Computed values

We ran harmonic transition-state theory on rev-vdW-DF2 on the reaction SiH3Cl* → SiH3* + Cl* on Si-terminated CoSi2(111) precovered with 0.7 iPr-dad per nm² (1.49 nm² cell, iPr-dad: 1,4-diisopropyl-1,4-diazabutadiene) (remark: this method missed its lab check on clean surfaces' barriers) and found that its log10 of the rate constant of the forward reaction in s⁻¹ at 200 °C is 3.3, its log10 of the rate constant of the forward reaction in s⁻¹ at 300 °C is 4.7, its log10 of the rate constant of the forward reaction in s⁻¹ at 400 °C is 5.7, its 300 °C reverse rate constant per site at unit coverages, log10(k/s⁻¹) is -2.0 and its log10 of the reactive sticking probability at 300 °C, assuming no blocking by the layer is -7.2.
When Al(CH$_3$)$_2$F(ads) → Al(CH$_3$)F(ads) + CH$_3$(ads) on Rh(211) is calculated with harmonic transition-state theory on optB88-vdW//rev-vdW-DF2 (remark: the same calculation in rev-vdW-DF2 missed its lab check on barriers), the log10 of the rate constant of the forward reaction in s⁻¹ at 200 °C is 12.3, the log10 of the rate constant of the forward reaction in s⁻¹ at 300 °C is 12.3, the log10 of the rate constant of the forward reaction in s⁻¹ at 400 °C is 12.3, the 300 °C reverse rate constant per site at unit coverages, log10(k/s⁻¹) is 9.7 and the log10 of the probability of reaction per surface impingement from the gas at 300 °C is 0.0.
When the elementary step Ti(CH$_3$)* → Ti(CH$_2$)* + H* at the Si/Ti-terminated (0001) surface of Ti$_5$Si$_3$ is calculated with harmonic transition-state theory on rev-vdW-DF2 (remark: this method missed its lab check on barriers; the program warned about an electronic state), the log10 of the rate constant of the forward reaction in s⁻¹ at 200 °C is 6.0, the log10 of the rate constant of the forward reaction in s⁻¹ at 300 °C is 7.1, the log10 of the rate constant of the forward reaction in s⁻¹ at 400 °C is 7.9 and the 300 °C reverse rate constant per site at unit coverages, log10(k/s⁻¹) is -1.2.
When the reaction of adsorbed Ta(CH$_3$)$_2$(NH)Cl$_2$ with adsorbed H to form adsorbed Ta(CH$_3$)(NH)Cl$_2$ and CH$_4$ on the N-terminated (10-11) surface of ε-TaN is calculated with harmonic transition-state theory on RPBE//rev-vdW-DF2 (remark: a lower path, on which other bonds change too, may exist; the barrier may be far too high, as the path may not begin at the reactant's lowest pose), the common logarithm of the rate constant of the forward reaction in s⁻¹ per site, at 200 °C and unit coverages is -7.9, the common logarithm of the rate constant of the forward reaction in s⁻¹ per site, at 300 °C and unit coverages is -4.2 and the common logarithm of the rate constant of the forward reaction in s⁻¹ per site, at 400 °C and unit coverages is -1.6.
We ran harmonic transition-state theory on rev-vdW-DF2 on the reaction RuCp2* → Ru(Cp)* + (Cp)* on Al-terminated RuAl(100) precovered with 16.1 H per nm² (1.61 nm² of surface per periodic cell) (remark: this method missed its lab check on clean surfaces' barriers; the saddle is mainly another motion than the bond's breaking; may be too fast, as any rise to the separated fragments isn't counted) and found that its log10 of the rate constant of the forward reaction in s⁻¹ at 200 °C is -1.6, its log10 of the rate constant of the forward reaction in s⁻¹ at 300 °C is 0.8 and its log10 of the rate constant of the forward reaction in s⁻¹ at 400 °C is 2.5.
When the elementary step HCOOH(ad) → COOH(ad) + H(ad) on acac-modified Ru(10-15) (ligand density 1.8 nm⁻²) (1.69 nm² cell, acac: acetylacetonate) is calculated with harmonic transition-state theory on optB88-vdW//rev-vdW-DF2 (remark: the same calculation in rev-vdW-DF2 missed its lab check on clean surfaces' barriers; the saddle is mainly another motion than the bond's breaking), the log10 of the rate constant of the forward reaction in s⁻¹ at 200 °C is 11.4, the log10 of the rate constant of the forward reaction in s⁻¹ at 300 °C is 11.8, the log10 of the rate constant of the forward reaction in s⁻¹ at 400 °C is 12.0 and the 300 °C reverse rate constant per site at unit coverages, log10(k/s⁻¹) is 4.9.
We ran harmonic transition-state theory on rev-vdW-DF2 on the reaction Ni(iPr-amd)2* → Ni(iPr-amd)* + iPr-amd* on Al/Ni-terminated NiAl(110) precovered with 0.6 iPr-amd per nm² (1.64 nm² cell, iPr-amd: N,N'-diisopropylacetamidinate) (remark: this method missed its lab check on clean surfaces' barriers; the layer rearranges into a higher form than its reference, and a lower one may exist; the barrier may be far too high, as the path may not begin at the reactant's lowest pose; the barrier may be far too high, as the top wasn't joined to the reactant; no saddle, as the path falls straight to the products; may be too fast, as any rise to the separated fragments isn't counted) and found that its log10 of the rate constant of the forward reaction in s⁻¹ at 200 °C is 2.7, its log10 of the rate constant of the forward reaction in s⁻¹ at 300 °C is 4.3 and its log10 of the rate constant of the forward reaction in s⁻¹ at 400 °C is 5.5.
When the CH$_3$CH(CH$_3$)NH$_2$* → CH$_3$CH(CH$_3$)NH* + H* step on a η2-CuAl(001) slab with Al/Cu termination, Miller indices referred to axes b < c < a is calculated with harmonic transition-state theory on r2SCAN+rVV10//rev-vdW-DF2 (remark: the same calculation in rev-vdW-DF2 missed its lab check on barriers), the log10 of the rate constant of the forward reaction in s⁻¹ at 200 °C is 1.7, the log10 of the rate constant of the forward reaction in s⁻¹ at 300 °C is 3.6, the log10 of the rate constant of the forward reaction in s⁻¹ at 400 °C is 5.1, the 300 °C reverse rate constant per site at unit coverages, log10(k/s⁻¹) is 1.8 and the log10 of the probability of reaction per surface impingement from the gas at 300 °C is -0.6.
When the reaction Cu(P(CH3)3)(acac)* → Cu(P(CH3)3)* + acac* on Al-terminated θ-CuAl2(001) precovered with 1.6 acac per nm² (1.83 nm² cell, acac: acetylacetonate) is calculated with harmonic transition-state theory on RPBE//rev-vdW-DF2 (remark: the surface itself rearranges; an adsorbed state may be short-lived; it may split as it lands; the layer rearranges into a higher form than its reference, and a lower one may exist; only an estimate, as no saddle converged; may be too fast, as any rise to the separated fragments isn't counted), the log10 of the rate constant of the forward reaction in s⁻¹ at 200 °C is 8.7, the log10 of the rate constant of the forward reaction in s⁻¹ at 300 °C is 9.4 and the log10 of the rate constant of the forward reaction in s⁻¹ at 400 °C is 9.8.
When the reaction Zr(CH3O)* + H* → Zr* + CH3OH* on Al-terminated D023-ZrAl3(110) is calculated with harmonic transition-state theory on optB88-vdW//rev-vdW-DF2 (remark: the same calculation in rev-vdW-DF2 missed its lab check on barriers; the saddle is only one stage's, and another may be higher; DFT didn't follow the whole path), the common logarithm of the rate constant of the forward reaction in s⁻¹ per site, at 200 °C and unit coverages is -12.9, the common logarithm of the rate constant of the forward reaction in s⁻¹ per site, at 300 °C and unit coverages is -8.5, the common logarithm of the rate constant of the forward reaction in s⁻¹ per site, at 400 °C and unit coverages is -5.5 and the 300 °C reverse rate constant per site at unit coverages, log10(k/s⁻¹) is 9.5.
We ran harmonic transition-state theory on rev-vdW-DF2 on adsorbed H$_2$ reacting with adsorbed Cl to give adsorbed HCl and adsorbed H on Si-terminated HfSi(210) (axes b < c < a) (remark: this method missed its lab check on barriers; freeing the products takes more than this barrier; a reactant or product has no intact minimum) and found that its common logarithm of the rate constant of the forward reaction in s⁻¹ per site, at 200 °C and unit coverages is -2.6, its common logarithm of the rate constant of the forward reaction in s⁻¹ per site, at 300 °C and unit coverages is 0.1 and its common logarithm of the rate constant of the forward reaction in s⁻¹ per site, at 400 °C and unit coverages is 1.9.
We ran harmonic transition-state theory on r2SCAN+rVV10//rev-vdW-DF2 on the surface reaction N$_2$H$_4$(ads) → 2 NH$_2$(ads) on Mo(321) with CH$_2$CHCH$_2$ preadsorbed at a coverage of 2.7 nm⁻² (1.11 nm² of surface per periodic cell) (remark: the same calculation in rev-vdW-DF2 missed its lab check on clean surfaces' barriers; the layer rearranges into a higher form than its reference, and a lower one may exist) and found that its log10 of the rate constant of the forward reaction in s⁻¹ at 200 °C is 12.4, its log10 of the rate constant of the forward reaction in s⁻¹ at 300 °C is 12.6 and its log10 of the rate constant of the forward reaction in s⁻¹ at 400 °C is 12.8.
We ran harmonic transition-state theory on r2SCAN+rVV10//rev-vdW-DF2 on the fragmentation of adsorbed TiBr$_4$ into adsorbed TiBr$_3$ and one bromine adatom on the Si-terminated (111) face of C54 TiSi$_2$ precovered with iodine at an areal density of 5.9 atoms/nm² (1.36 nm² of surface per periodic cell) (remark: the same calculation in rev-vdW-DF2 missed its lab check on clean surfaces' barriers; the layer has a lower arrangement that the search missed; the layer rearranges into a higher form than its reference, and a lower one may exist; only an estimate, as no saddle converged; may be too fast, as any rise to the separated fragments isn't counted) and found that its log10 of the rate constant of the forward reaction in s⁻¹ at 200 °C is 9.0, its log10 of the rate constant of the forward reaction in s⁻¹ at 300 °C is 9.6 and its log10 of the rate constant of the forward reaction in s⁻¹ at 400 °C is 9.9.
When cleavage of hydrogen from surface-bound SiH$_2$Br$_2$, with SiHBr$_2$ and H both staying adsorbed, on Mo$_5$Si$_3$(110) terminated by silicon is calculated with harmonic transition-state theory on optB88-vdW//rev-vdW-DF2 (remark: the same calculation in rev-vdW-DF2 missed its lab check on barriers; it probably has a faster way to split; no saddle was found on the path), the log10 of the rate constant of the forward reaction in s⁻¹ at 200 °C is 12.9, the log10 of the rate constant of the forward reaction in s⁻¹ at 300 °C is 13.0, the log10 of the rate constant of the forward reaction in s⁻¹ at 400 °C is 13.1, the 300 °C reverse rate constant per site at unit coverages, log10(k/s⁻¹) is 5.9 and the log10 of the probability of reaction per surface impingement from the gas at 300 °C is 0.0.
We ran harmonic transition-state theory on RPBE//rev-vdW-DF2 on cleavage of hydrogen from surface-bound CH$_3$N(CH$_2$)CH$_2$, with CH$_3$N(CH)CH$_2$ and H both staying adsorbed, on Ni$_2$Al$_3$(10-11) terminated by aluminum and found that its log10 of the rate constant of the forward reaction in s⁻¹ at 200 °C is 3.9, its log10 of the rate constant of the forward reaction in s⁻¹ at 300 °C is 5.7, its log10 of the rate constant of the forward reaction in s⁻¹ at 400 °C is 7.0 and its 300 °C reverse rate constant per site at unit coverages, log10(k/s⁻¹) is 8.0.
When the reaction NiCp(NO)* → Ni(NO)* + (Cp)* on Si-terminated NiSi2(111) precovered with 7.8 H per nm² (1.15 nm² of surface per periodic cell) is calculated with harmonic transition-state theory on r2SCAN+rVV10//rev-vdW-DF2 (remark: the same calculation in rev-vdW-DF2 missed its lab check on clean surfaces' barriers; the layer rearranges into a higher form than its reference, and a lower one may exist; the path may rise further; only an estimate, as no saddle converged; may be too fast, as any rise to the separated fragments isn't counted), the log10 of the rate constant of the forward reaction in s⁻¹ at 200 °C is -2.3, the log10 of the rate constant of the forward reaction in s⁻¹ at 300 °C is 0.4, the log10 of the rate constant of the forward reaction in s⁻¹ at 400 °C is 2.3 and the log10 of the reactive sticking probability at 300 °C, assuming no blocking by the layer is -11.4.
We ran harmonic transition-state theory on rev-vdW-DF2 on the dissociation of adsorbed CFO into adsorbed CO and F on Ir(100) (remark: this method missed its lab check on barriers) and found that its log10 of the rate constant of the forward reaction in s⁻¹ at 200 °C is 9.0, its log10 of the rate constant of the forward reaction in s⁻¹ at 300 °C is 9.7, its log10 of the rate constant of the forward reaction in s⁻¹ at 400 °C is 10.3 and its 300 °C reverse rate constant per site at unit coverages, log10(k/s⁻¹) is 2.1.
We ran harmonic transition-state theory on optB88-vdW//rev-vdW-DF2 on the elementary step *SiClI → *SiI + *Cl over Sc/Si-terminated ScSi(010) (lattice parameters ordered c < a < b) (remark: the same calculation in rev-vdW-DF2 missed its lab check on barriers; the saddle is mainly another motion than the bond's breaking) and found that its log10 of the rate constant of the forward reaction in s⁻¹ at 200 °C is 12.0, its log10 of the rate constant of the forward reaction in s⁻¹ at 300 °C is 12.0, its log10 of the rate constant of the forward reaction in s⁻¹ at 400 °C is 12.0 and its 300 °C reverse rate constant per site at unit coverages, log10(k/s⁻¹) is -2.5.
We ran harmonic transition-state theory on RPBE//rev-vdW-DF2 on the reaction SiH4* + Cl* → SiH3* + HCl* on Ru/Si-terminated CsCl-type RuSi(110) precovered with 7.2 Cl per nm² (0.97 nm² of surface per periodic cell) (remark: the surface itself rearranges; the layer rearranges into a higher form than its reference, and a lower one may exist) and found that its common logarithm of the rate constant of the forward reaction in s⁻¹ per site, at 200 °C and unit coverages is 5.5, its common logarithm of the rate constant of the forward reaction in s⁻¹ per site, at 300 °C and unit coverages is 6.9 and its common logarithm of the rate constant of the forward reaction in s⁻¹ per site, at 400 °C and unit coverages is 7.9.
When the reaction TiCp2* → Ti(Cp)* + (Cp)* on N/Ti-terminated TiN(100) is calculated with harmonic transition-state theory on RPBE//rev-vdW-DF2 (remark: the saddle has no imaginary mode on a rigid slab; DFT didn't follow the whole path), the log10 of the rate constant of the forward reaction in s⁻¹ at 200 °C is 8.3, the log10 of the rate constant of the forward reaction in s⁻¹ at 300 °C is 9.3, the log10 of the rate constant of the forward reaction in s⁻¹ at 400 °C is 10.0 and the 300 °C reverse rate constant per site at unit coverages, log10(k/s⁻¹) is 7.2.
When the fragmentation of surface-bound CoH(PF$_3$)$_4$ into surface-bound CoH(PF$_3$)$_3$ and PF$_3$ on CoSi(100) with Co/Si termination and a pre-existing Si adlayer of 15.4 atoms nm⁻² (1.56 nm² of surface per periodic cell) is calculated with harmonic transition-state theory on RPBE//rev-vdW-DF2 (remark: the layer is metastable; a lower path, on which other bonds change too, may exist; the reactant is unbound in this method, so this means little), the log10 of the rate constant of the forward reaction in s⁻¹ at 200 °C is -3.4, the log10 of the rate constant of the forward reaction in s⁻¹ at 300 °C is -0.4 and the log10 of the rate constant of the forward reaction in s⁻¹ at 400 °C is 1.7.
When the dissociation of adsorbed ScCl$_3$ into adsorbed ScCl$_2$ and Cl on C$_2$H$_5$-precovered Al/Sc-terminated Al$_3$Sc(111) (5.2 C$_2$H$_5$/nm²) (1.16 nm² of surface per periodic cell) is calculated with harmonic transition-state theory on optB88-vdW//rev-vdW-DF2 (remark: the same calculation in rev-vdW-DF2 missed its lab check on clean surfaces' barriers; the saddle has no imaginary mode on a rigid slab; the layer rearranges into a higher form than its reference, and a lower one may exist; getting through the layer probably has a higher barrier; may be too fast, as any rise to the separated fragments isn't counted), the log10 of the rate constant of the forward reaction in s⁻¹ at 200 °C is 4.3, the log10 of the rate constant of the forward reaction in s⁻¹ at 300 °C is 5.6, the log10 of the rate constant of the forward reaction in s⁻¹ at 400 °C is 6.5 and the log10 of the reactive sticking probability at 300 °C, assuming no blocking by the layer is -0.2.
When the dissociative step C$_2$H$_2$* → 2 CH* on the Si-terminated Mo$_3$Si(110) slab precovered to 17.7 Si nm⁻² (1.35 nm² of surface per periodic cell) is calculated with harmonic transition-state theory on rev-vdW-DF2 (remark: this method missed its lab check on clean surfaces' barriers; the surface itself rearranges; the search may have missed a lower arrangement of the layer; the barrier may be too low, as DFT didn't follow the whole path), the log10 of the rate constant of the forward reaction in s⁻¹ at 200 °C is -1.8, the log10 of the rate constant of the forward reaction in s⁻¹ at 300 °C is 0.8, the log10 of the rate constant of the forward reaction in s⁻¹ at 400 °C is 2.7 and the log10 of the probability of reaction per surface impingement from the gas at 300 °C is 0.0.
We ran harmonic transition-state theory on RPBE//rev-vdW-DF2 on Pt–ligand bond scission in Pt(CH$_3$C(O)CHC(CH$_2$)O)(acac)* yielding Pt(acac)* + CH$_3$C(O)CHC(CH$_2$)O* on Pt(111) (acac: acetylacetonate) (remark: DFT didn't follow the whole path; the saddle is mainly another motion than the bond's breaking) and found that its log10 of the rate constant of the forward reaction in s⁻¹ at 200 °C is 9.2, its log10 of the rate constant of the forward reaction in s⁻¹ at 300 °C is 10.3, its log10 of the rate constant of the forward reaction in s⁻¹ at 400 °C is 11.1 and its 300 °C reverse rate constant per site at unit coverages, log10(k/s⁻¹) is 2.9.